Computed values

formula	symmetry	theory	result
Tl2HfSi2O7	P21/m	r²SCAN	m_e* (19° from [001]) 0.60 m₀; electron effective mass along b 0.96 m₀; electron effective mass at 19° from the normal to the bc plane 1.9 m₀
Sr3MgAu3	C2/m, no. 12	r²SCAN	elastic constant C44 20.2 GPa; elastic constant C55 21.1 GPa; elastic constant C66 22.5 GPa; elastic constant C15 -2.2 GPa; elastic constant C25 0.4 GPa; elastic constant C35 -2.0 GPa
Ca2Cr(PO4)2·2H2O	P-1	r²SCAN+U	number of electrons in occupied 2p states per O atom 5.1; mean energy of the filled oxygen 2p states measured from the valence band edge -5.42 eV
Y2Cu4Zn3Al	P-4m2, no. 115	r²SCAN	enthalpy of formation -0.30 eV per atom
Ra3IrO6	C2/m, no. 12	r²SCAN	splitting between the top valence band and the next same-spin band 0.02 eV
UCdBi2	P4/mmm	r²SCAN+rVV10	number of electrons in occupied 6d states per U atom 2.7; number of electrons in occupied 5f states per U atom 3.1; occupied U 5f band centre relative to E_F -0.53 eV; number of electrons in occupied 4d states per Cd atom 10; occupied Cd 4d band centre relative to E_F -9.23 eV; number of electrons in occupied 6s states per Bi atom 1.7
Mg54Ag17	Immm, no. 71	r²SCAN	g(E_F) 0.32 per eV per atom
hexagonal BaTiSe3	-	r²SCAN+rVV10	g(E_F) 0.22 per eV per atom
Tb5As2O10Cl	C2/m, no. 12	r²SCAN	cell volume per atom 14.6 Å3/atom
RbSc2Br6	C2/m, no. 12	r²SCAN+rVV10	nearest-neighbour bond length d(Sc–Br) 2.66 Å; nearest-neighbour bond length d(Rb–Br) 3.35 Å
Mn3Be2Si4	C2/c	r²SCAN	mean atoms-in-molecules (AIM) charge on Mn -0.48 e; mean atoms-in-molecules (AIM) charge on Be 1.46 e; mean atoms-in-molecules (AIM) charge on Si -0.37 e
La2AgSn8	P4/mmm	r²SCAN	average volume of lanthanum atoms by Bader partitioning 23.2 Å³; average volume of silver atoms by Bader partitioning 20.9 Å³; average volume of tin atoms by Bader partitioning 29.3 Å³
C14H10N2O4W	C2/c, no. 15	r²SCAN+rVV10	electric field gradient V_zz at N -5.96 ×10²¹ V/m²; asymmetry parameter η of the N EFG tensor 0.14; N quadrupolar coupling constant C_Q (absolute value) 2.94 MHz; frequency of the uppermost N NQR line 2.31 MHz; electric field gradient V_zz at W -20.3 ×10²¹ V/m²; asymmetry parameter η of the W EFG tensor 0.02
AcRuTlH6	P3m1	r²SCAN	hole effective mass m_h* in the (001) plane 2.8 m₀; m*_h,∥c 0.36 m₀
SrZrPt	P4/nmm, no. 129	r²SCAN	real permittivity ε′ at 633 nm -0.74; dielectric loss factor ε″ at 633 nm wavelength 18
La6ScIn5	P2/m	r²SCAN	g(E_F) 0.80 per eV per atom